Calculated properties

Q: What does PET-MAD-S 1.6 (machine-learned potential) give for indium gallium aluminum antimonide (InGaAlSb3) [No. 8]?
A: The formation energy from the elements is -0.24 eV atom⁻¹.

Task: estimate the DFT (PBEsol) result for platinum cadmium sulfide (PtCdS2) [No. 123].
Answer: formation energy from the elements -0.20 eV atom⁻¹

Q: What does MACE-MPA-0 (machine-learned potential) give for BaMnPbAs [Imm2]?
A: The formation energy from the elements is -0.31 eV atom⁻¹.

Q: What does PET-OMat-S (machine-learned potential) give for indium gallium nitride (In3GaN4) [No. 160]?
A: The formation energy from the elements is -0.05 eV atom⁻¹.

Task: estimate the DFT (PBEsol) result for In6As5N [No. 157].
Answer: formation energy from the elements -0.12 eV atom⁻¹

Task: estimate the DFT (LDA) result for AlSb2BiTe5 [No. 156].
Answer: formation energy from the elements -0.13 eV atom⁻¹

Task: estimate the DFT (LDA) result for niobium molybdenum oxide (Nb2MoO6) [No. 136] (remark: doubtful: it includes the strain energy of another functional's geometry).
Answer: formation energy from the elements -2.78 eV atom⁻¹

Q: What does WC give for A15 Cr3Si (remark: doubtful: it includes the strain energy of another functional's geometry)?
A: The formation energy from the elements is -0.35 eV atom⁻¹.
Measurements on Cr3Si (Pm-3n) find a formation enthalpy of -30 kcal/mol (298 K).